crystal; space group; functional; result
Sr2PoBr2; P-3m1; r²SCAN+rVV10; "average Bader charge of Sr 1.54 e; average Bader charge of Po -1.43 e; average Bader charge of Br -0.83 e"
C26H26F6N8O6Si; P-1; r²SCAN+rVV10; "average Bader charge of Si 3.41 e; average Bader charge of C 0.32 e; average Bader charge of O -0.77 e; average Bader charge of N -0.91 e; average Bader charge of H 0.21 e; average Bader charge of F -0.87 e"
Sc2MnC3 (scandium manganese carbide); Pbam; DFT-r2SCAN; "average Bader charge of Sc 1.71 e; average Bader charge of Mn 0.89 e; average Bader charge of C -1.44 e"
MoFe11C4 (molybdenum iron carbide); P1; DFT-r2SCAN; "average Bader charge of Mo 0.77 e; average Bader charge of Fe 0.43 e; average Bader charge of C -1.37 e"
Ba2Mg4Zn3In; P-4m2; DFT-r2SCAN; "average Bader charge of Ba 1.17 e; average Bader charge of Mg 1.21 e; average Bader charge of Zn -1.82 e; average Bader charge of In -1.70 e"
Ge2K2Na4O7; P21; DFT-r2SCAN; "average Bader charge of K 0.84 e; average Bader charge of Na 0.87 e; average Bader charge of Ge 2.37 e; average Bader charge of O -1.41 e"
Ba3SrPa2N6; C2/m; DFT-r2SCAN; "average Bader charge of Ba 1.33 e; average Bader charge of Sr 1.46 e; average Bader charge of Pa 2.48 e; average Bader charge of N -1.73 e"
FrCo5Se8 (francium cobalt selenide); C2/m; DFT-r2SCAN; "average Bader charge of Fr 0.80 e; average Bader charge of Co 0.60 e; average Bader charge of Se -0.47 e"
NaTlSr2I6 (sodium thallium strontium iodide); R3; r²SCAN+rVV10; "average Bader charge of Na 0.87 e; average Bader charge of Tl 0.59 e; average Bader charge of Sr 1.56 e; average Bader charge of I -0.76 e"
C6H14Cr3N2O10; P-1; r²SCAN+U+rVV10; "average Bader charge of N -1.08 e; average Bader charge of H 0.17 e; average Bader charge of Cr 2.18 e; average Bader charge of C 0.26 e; average Bader charge of O -0.83 e"
Ba-Rh-Zn compound BaRhZn2; R-3m; DFT-r2SCAN; "average Bader charge of Ba 1.22 e; average Bader charge of Rh -1.08 e; average Bader charge of Zn -0.07 e"
VCrGaN (vanadium chromium gallium nitride); P-3m1; DFT-r2SCAN; "average Bader charge of V 1.19 e; average Bader charge of Cr 1.06 e; average Bader charge of Ga -0.58 e; average Bader charge of N -1.66 e"
La-Ru-Pd compound La3RuPd2; Cmmm; DFT-r2SCAN; "average Bader charge of La 1.31 e; average Bader charge of Ru -1.44 e; average Bader charge of Pd -1.25 e"
CsK2RuCl8; P2/m; r²SCAN+rVV10; "average Bader charge of Cs 0.89 e; average Bader charge of K 0.86 e; average Bader charge of Ru 1.43 e; average Bader charge of Cl -0.50 e"
RhIr3ZnB3 (rhodium iridium zinc boride); Pmmm; DFT-r2SCAN; "average Bader charge of Rh -0.32 e; average Bader charge of Ir -0.33 e; average Bader charge of Zn 0.54 e; average Bader charge of B 0.26 e"
Rb3KNp2Se6; C2/m; r²SCAN+rVV10; "average Bader charge of Rb 0.79 e; average Bader charge of K 0.78 e; average Bader charge of Np 1.92 e; average Bader charge of Se -1.17 e"